Cd4Hg2S3Te3 (P1, no. 1), neutral tellurium on the cadmium site (Te_Cd) (site 2 of 4), 24-site supercell / HSE06 / theoretical HOMO-LUMO energy gap ΔEHL: 0.182 eV / net μ_spin per cell: 0.000 μ_B / largest on-site spin moment: 0.000 μ_B
BaCuPS4 (I-4, no. 82), cobalt at the copper position (Co_Cu), 1 of 4 replaced / HSE06 / theoretical HOMO-LUMO energy gap ΔEHL: 1.958 eV / net μ_spin per cell: 2 μ_B / largest on-site spin moment: 1.861 μ_B
In3Ga3Al2Sb8 (indium gallium aluminum antimonide) (Cm, no. 8), neutral vacancy on the gallium sublattice (V_Ga) (site 1 of 3), 48-site supercell / HSE06 / theoretical HOMO-LUMO energy gap ΔEHL: 0.000 eV
L12 Pd3Sn (Pm-3m), Ni substituting for Pd, 4.17% Ni / r2SCAN / theoretical HOMO-LUMO energy gap ΔEHL: 0.000 eV
In3AlSb4 (indium aluminum antimonide) (Amm2, no. 38), neutral aluminum on the indium site (Al_In) (site 2 of 2), 32-site supercell / PBEsol / theoretical HOMO-LUMO energy gap ΔEHL: 0.063 eV
YWN3 (yttrium tungsten nitride) (P21/m, no. 11), calcium at the yttrium position (Ca_Y), 1 of 8 replaced / HSE06 / theoretical HOMO-LUMO energy gap ΔEHL: 0.000 eV
In4NP3 (P3m1, no. 156), neutral vacancy on the phosphorus sublattice (V_P) (site 1 of 3), 32-site supercell / r²SCAN-L / theoretical HOMO-LUMO energy gap ΔEHL: 0.000 eV
InGa3PSb3 (P1, no. 1), arsenic at the antimony position (As_Sb) (next to 3 Ga and 1 In), 1 of 12 replaced / r²SCANh (remark: doubtful) / theoretical HOMO-LUMO energy gap ΔEHL: 0.056 eV
ScAlN2 (scandium aluminum nitride) (Pmc21, no. 26), neutral vacancy on the aluminum sublattice (V_Al), 32-site supercell / RS-DDH / theoretical HOMO-LUMO energy gap ΔEHL: 1.607 eV / net μ_spin per cell: 1 μ_B / largest on-site spin moment: 0.276 μ_B
In6PAs2Sb3 (Cm), neutral As vacancy (site 2 of 2), 24-atom cell / PBEsol (remark: doubtful: it relaxed to a cell whose proportions differ from the given one's by over 8%) / theoretical HOMO-LUMO energy gap ΔEHL: 0.000 eV
InSb2S4F, germanium at the antimony position (Ge_Sb) (5-fold site) in a sheet, 1 of 8 replaced / LDA / theoretical HOMO-LUMO energy gap ΔEHL: 0.196 eV
IGZO (R3m, no. 160), iridium at the indium position (Ir_In), 1 of 7 replaced / DSH / theoretical HOMO-LUMO energy gap ΔEHL: 2.916 eV
epsilon-InSe (P-6m2), Au substituting for Se (site 1 of 2), 1 in 16 / DD-RSH-CAM / theoretical HOMO-LUMO energy gap ΔEHL: 0.000 eV
MgMoN2 (magnesium molybdenum nitride) (P63/mmc, no. 194), gold at the molybdenum position (Au_Mo), 1 of 8 replaced / WC / theoretical HOMO-LUMO energy gap ΔEHL: 0.000 eV
UCu2P2O10 (C2/m, no. 12), nitrogen at the oxygen position (N_O) (site 4 of 4), 1 of 20 replaced / HSE06 / theoretical HOMO-LUMO energy gap ΔEHL: 2.714 eV / net μ_spin per cell: 1 μ_B / largest on-site spin moment: 0.779 μ_B
La2Ti2SiO9 (C2/m, no. 12), hafnium at the lanthanum position (Hf_La) (19-fold site), 1 of 4 replaced / DD-r²SCANH / theoretical HOMO-LUMO energy gap ΔEHL: 0.000 eV
sulphotsumoite (Bi3Te2S) / r²SCAN+D4 / theoretical HOMO-LUMO energy gap ΔEHL: 0.000 eV
Cu2MoO5 (C2/m), neutral O vacancy (4-fold site), 32-atom cell / HSEsol / theoretical HOMO-LUMO energy gap ΔEHL: 0.732 eV / net μ_spin per cell: 6 μ_B / largest on-site spin moment: 0.745 μ_B
Pb2AlTaO6 (lead aluminum tantalum oxide) (R-3, no. 148), neutral vacancy on the oxygen sublattice (V_O), 40-site supercell / HSE06 / theoretical HOMO-LUMO energy gap ΔEHL: 1.619 eV
Chevrel-phase Mo3S4, antimony at the molybdenum position (Sb_Mo), 1 of 12 replaced / HSE06 / theoretical HOMO-LUMO energy gap ΔEHL: 0.000 eV
LaCrP2O8 (P-3, no. 147), neutral vacancy on the phosphorus sublattice (V_P), 36-site supercell / PBE0 / theoretical HOMO-LUMO energy gap ΔEHL: 1.441 eV / net μ_spin per cell: 4 μ_B / largest on-site spin moment: 1.391 μ_B
ZrSiO4 (I41/amd), Cr substituting for Zr, 1 in 6 / HSE06 / theoretical HOMO-LUMO energy gap ΔEHL: 1.541 eV / net μ_spin per cell: 2 μ_B / largest on-site spin moment: 2.195 μ_B
NaLuPd6O8 (sodium lutetium palladium oxide) (Pm-3, no. 200), neutral sodium on the palladium site (Na_Pd), 32-site supercell / PBEsol / theoretical HOMO-LUMO energy gap ΔEHL: 0.000 eV
CdZnO2 (cadmium zinc oxide) (Cm, no. 8), indium at the cadmium position (In_Cd) (site 4 of 4), 1 of 8 replaced / SG4 / theoretical HOMO-LUMO energy gap ΔEHL: 0.000 eV
In2Ga2AsSb3 (P3m1, no. 156), silicon at the arsenic position (Si_As), 1 of 4 replaced / HSE06 / theoretical HOMO-LUMO energy gap ΔEHL: 0.000 eV
Al2TaNbO8 (aluminum tantalum niobium oxide) (C2, no. 5), neutral tantalum on the aluminum site (Ta_Al) (site 1 of 2), 24-site supercell / mBJ / theoretical HOMO-LUMO energy gap ΔEHL: 0.984 eV
Mg2InSbN4 (Pmn21, no. 31), germanium at the antimony position (Ge_Sb), 1 of 4 replaced / DSH / theoretical HOMO-LUMO energy gap ΔEHL: 1.427 eV / net μ_spin per cell: 1 μ_B / largest on-site spin moment: 0.530 μ_B
SrBi2O4 (strontium bismuth oxide) (C2/m, no. 12), palladium at the bismuth position (Pd_Bi) (site 2 of 2), doped with 25% palladium / HISS / theoretical HOMO-LUMO energy gap ΔEHL: 1.431 eV / net μ_spin per cell: 1 μ_B / largest on-site spin moment: 0.481 μ_B
vanadium oxydifluoride (Cc, no. 9), iron at the vanadium position (Fe_V), 1 of 8 replaced / r2SCAN / theoretical HOMO-LUMO energy gap ΔEHL: 0.000 eV
CaV2O5 (calcium vanadium oxide) (P21/m, no. 11) / CAM-B3LYP / theoretical HOMO-LUMO energy gap ΔEHL: 6.869 eV / largest on-site spin moment: 0.783 μ_B
LiNbO2 (P63/mmc), Ir substituting for Li, 25% Ir / PBEsol (remark: doubtful: the moment doesn't fit the electron count, so bands are partly filled on this k-mesh) / theoretical HOMO-LUMO energy gap ΔEHL: 0.000 eV
stannite copper cadmium tin selenide (I-42m, no. 121), nickel at the copper position (Ni_Cu), 1 of 8 replaced / r2SCAN / theoretical HOMO-LUMO energy gap ΔEHL: 0.000 eV